Simulation summary

RuTi [Pm-3m], vacancy-assisted Cd migration, occupying the Ti lattice site, associated with a missing Ti atom; r²SCAN (remark: not checked against measurements; an upper bound; activation energies built on it missed their lab check); activation energy for migration in three dimensions 2.54 eV; highest transition-state energy among the impurity hops, referenced to the ground-state impurity–vacancy complex 2.25 eV
AlSb (aluminum antimonide) [F-43m], Sb PKA, 4-fold coordinated by Al, 144 atoms in the cell, 0 K, knock-on direction ≈3° from [-1-1-1] and 3° from an outward bond vector, Al atom 2.7 Å ahead and 0.1 Å off that line, one run with recoil energy 10.9 eV; r²SCAN molecular dynamics; recoil atom kinetic energy after 76.98 fs 0.40 eV; recoil atom kinetic energy after 113.46 fs 0.09 eV; recoil atom kinetic energy after 170.18 fs 0.04 eV; recoil atom kinetic energy after 257.84 fs 0.15 eV; recoil atom kinetic energy after 384.45 fs 1.23 eV; recoil atom kinetic energy after 574.37 fs 0.01 eV
Ge(100)-(2×1), with one OH and one H on each dimer, and every OH on the same side of the row, surface O atom (bonded to H and Ge, and to Zn of the adsorbate; 0.1 Å below the adsorbate-free surface's top heavy atom) beside the adsorbed product of the step O-H* + ZnEt2 → O-ZnEt* + C2H6, coverage 0.78 per nm²; r²SCAN ΔSCF on r²SCAN+rVV10 geometries (remark: its lab check passed, but had no case like this; the product may have lower forms); O 1s BE (vs. E_vac of the adsorbate-free surface, one-point calibration to experiment) 536.59 eV
single interstitial Rh atom in a-LaAlO₃, in charge state -1, E_F = (E_VBM + E_CBM)/2, averaged over the most favourable site per cell; HSE06 on r²SCAN geometries (remark: not checked against measurements; a learned potential made the glass); dissolution energy with respect to a free Rh atom -1.37 eV
Ti₂N (dititanium nitride) [P4₂/mnm], Iᵢ diffusion, along the [001] axis of most rapid transport, exposed to HI and H₂ at 1 bar each, treated as a dilute solid solution with no compound precipitation; r²SCAN + harmonic transition-state theory (remark: not checked against measurements; the lowest interstitial has a host atom off its site, which may take a high barrier to reach; in the undisturbed crystal it would dissolve less, bind to vacancies more strongly and perhaps move faster; the small cell strains the interstitial, raising its energy; the small cell strains the saddle, raising its energy; one saddle of the network is mostly a move of host atoms, with an assumed prefactor; reaching this path from the most stable site may cost more); common logarithm of the permeability coefficient in atoms per metre per second at 100 °C -85.3; common logarithm of the permeability coefficient in atoms per metre per second at 400 °C -40.2; common logarithm of the permeability coefficient in atoms per metre per second at 800 °C -19.2
trigonal yttrium oxyfluoride, P dopant on an Y site (P_Y); HSE (remark: the host's gap may be too narrow); transition level (0/2−) above E_v 5.12 eV; transition level (0/2−) below E_c 1.52 eV
IrCp adsorbed on Ir(100); RPBE//rev-vdW-DF2 (remark: the same calculation in rev-vdW-DF2 missed its lab check); formation energy referenced to solid Ir and gas-phase CH₄ and H₂ 5.06 eV
substitutional N on an O site near the amorphous SiO₂/amorphous InGaZnO₄ interface, 2.5 Å into the amorphous InGaZnO4 from interface 1, at a site bonded to 1 Ga + 1 In + 1 Zn, Fermi level at the VBM of amorphous InGaZnO4, against N2 molecules and O2 molecules; r²SCAN (remark: one site in one model; a nearby site is lower; a lower state of another sort isn't counted; includes a wider rearrangement of the stack; not converged with the cell's size; an unsure charge correction; not checked against measurements); E_form(q = +4) 1.49 eV
a single Ta adatom at an A step (with a square microfacet) of Pt(111); transition-state theory on r²SCAN+rVV10 with PBEsol's prefactor (remark: this method missed its lab check on barriers; the adatom is metastable, as it's lower once it enters or rearranges the surface; the program warned about an electronic state; the slab's magnetism may be an artefact; the prefactor is assumed, and may be tenfold off; only a scale, as the barrier is under 3 kT); step-down rate per path via exchange with a step-edge atom at 25 °C 2.6e+12 s⁻¹; step-down rate per path via exchange with a step-edge atom at 100 °C 2.7e+12 s⁻¹; step-down rate per path via exchange with a step-edge atom at 250 °C 2.8e+12 s⁻¹; step-down rate per path via exchange with a step-edge atom at 400 °C 2.9e+12 s⁻¹
AlMe2(OiPr) adsorbed on bare monoclinic HfO2(001), molecular adsorbate, areal density 0.95 nm⁻²; HSE06-D3//r²SCAN+rVV10 (remark: not checked against measurements; counts from the monomer, though the vapour can be largely dimers; the surface is metastable, as it has a lower form; at best metastable, as a reacted form is lower in r2SCAN+rVV10; a bond of the surface opens); energy of adsorption, negative when adsorption is favorable -4.36 eV
NiCl2(10-14) with one added NiCl2 unit, reaction Ni* + 2 Cl* + CH3OH(g) → NiCl(OCH3)(g) + HCl(g) at the added Ni atom (originally bonded to 4 Cl), 1.44 nm² cell; RPBE//r²SCAN+rVV10 (remark: r2SCAN+rVV10 missed its lab check on which materials etch; its electronic state is in doubt); overall reaction energy, normalized per atom removed 0.74 eV
Y atom at the Σ3 twist boundary on the (110) plane of bcc Mo, one solute per 0.84 nm² of boundary area; GGA-PBEsol (remark: the same calculation in r2SCAN missed its lab check); E_seg,min (from a bulk Mo substitutional site, negative if bound) -0.04 eV
hydroxylated hexagonal La2O3(0001), with 10.0 OH per nm², O atom (in C4H13HfN2O; bonded to H and Hf; accepting an H bond from O) of the adsorbed product of the step O-Hf(NMe2)3* + H2O → O-Hf(NMe2)2(OH)* + HNMe2 (earlier: Hf(NMe2)4 binds at O-H and loses NMe2 as HNMe2), coverage 0.83 per nm²; PBEsol ΔSCF on r²SCAN+rVV10 geometries (remark: its lab check passed, but had no case like this; one of several forms of this termination; the surface is metastable, as it has a lower form; the product may have lower forms; a little less sure, as it converged slowly); O 1s BE (vs. E_vac of the adsorbate-free surface, one-point calibration to experiment) 534.40 eV
4H-silicon carbide, Be–P defect pair (Be_Si–P_C), 4H, charge +1, sites Si[4 C, 1.89–1.90 Å] and C[4 Si, 1.89 Å]; r²SCAN (remark: such values missed their lab check; the ground state's spin is unsure); C 1s E_B(defective) − E_B(pristine), initial state only, single atom, 3rd highest value of 3 kinds of site at 2.2 Å from the defect centre -0.01 eV; initial-state C 1s core-level shift (ΔBE) from pristine bulk for one atom in the shell 2.2 Å from the defect center, ranked 2nd of the shell's 3 site classes by decreasing value 0.11 eV; carbon 1s initial-state core-level shift (CLS) in binding energy with respect to the pristine crystal, for the one atom with the highest value among 3 inequivalent types 2.2 Å from the center of the defect 0.50 eV; initial-state C 1s core-level binding-energy shift relative to the perfect crystal, averaged over 2 atoms 3.4 Å from the defect center 0.39 eV; initial-state ΔE_B(C 1s) w.r.t. perfect crystal (avg. of 2 atoms at r = 4.2 Å from defect center, lower-valued of 2 site types at this r) 0.60 eV; C 1s BE shift vs. defect-free bulk in the initial-state approximation (single atom 4.2 Å from the defect centre, higher-valued of 2 environments at this distance) 0.66 eV
polar o-phase of ZrO₂ (Pca2₁), lattice-matched to the polar phase's (011) plane under -2% biaxial strain, in its own preferred orientation by energy; HSE06 on r²SCAN+rVV10 geometries (remark: not checked against measurements); highest occupied level relative to that of the polar Pca2_1 film, aligned at the anions 0.00 eV; conduction band minimum relative to that of the polar Pca21 film (aligned at the anions) 0.00 eV
ferroelectric strontium bismuth tantalate, Ag interstitial (Agᵢ), using elemental reference phases for the atomic chemical potentials; r²SCAN with HSE06 band edges (remark: a lower state may be missing; not checked against measurements); formation energy ΔE_f with the Fermi level at the center of the bandgap 1.77 eV; favoured charge state with the Fermi energy at the middle of the band gap 1 e